Calculated properties

cubic nickel diphosphide (Pa-3, No. 205), temperature: 300, doping: 20 / r²SCAN / calculated band gap with spin-orbit coupling, negative for an overlap: -0.06 eV
Mg$_3$V$_2$O$_8$ (magnesium orthovanadate) (Cmce, No. 64), temperature: 600 / r²SCAN / lattice thermal conductivity in its best direction at 600 K by the Boltzmann equation in r2SCAN: 5.21 W/(m K) / mean lattice thermal conductivity with one isotope of each element at 600 K by the Boltzmann equation in r2SCAN: 4.71 W/(m K) / share of the heat-carrying phonons' scattering that is by four-phonon collisions at 600 K by the Boltzmann equation in r2SCAN: 8 % / free path beyond which half of the heat is carried at 600 K by the Boltzmann equation in r2SCAN: 17.6 nm
Zn$_6$SnO$_8$ (Fm-3m, No. 225) / HSE06 / complexity factor of the electrons in HSE06: 1.0 / density-of-states mass of the electrons in HSE06: 0.25 mₑ / electron mass in HSE06, in the lightest direction: 0.25 mₑ / electron mass in HSE06, in the heaviest direction: 0.25 mₑ / assured complexity factor of the electrons in HSE06: 1.0 / assured density-of-states mass of the electrons in HSE06: 0.25 mₑ
HfSeS (P-3m1), temperature: 300 / Boltzmann equation in PET-MAD, on a structure that the potential relaxed and DFT didn't / share of the lattice thermal conductivity that is tunnelling between modes at 300 K by the Boltzmann equation in a learned potential: 1 % / share of the heat-carrying phonons' scattering that is by four-phonon collisions at 300 K by the Boltzmann equation in a learned potential: 9 % / free path beyond which half of the heat is carried at 300 K by the Boltzmann equation in a learned potential: 62.2 nm
MgRh4Ir4 (I4/mmm), wavelength: 633, thickness: 10 / PBEsol, from the optical spectrum / plasma energy of the free electrons: 4.48 eV
NaSn$_2$As$_2$ (R-3m, No. 166) / r²SCAN / width of the clear window above the lowest plasmon: 0.16 eV / width of the hyperbolic range of photon energy: 0.07 eV / chroma C*: 2 / lightness L*: 70 / redness a*: -2 / yellowness b*: 1
MoZnB (Cmcm, No. 63) / r²SCAN / calculated band gap: 0.0 eV
Zn$_2$BrF$_3$ (P2$_1$, No. 4) / r²SCAN / volume: 17 Å³/atom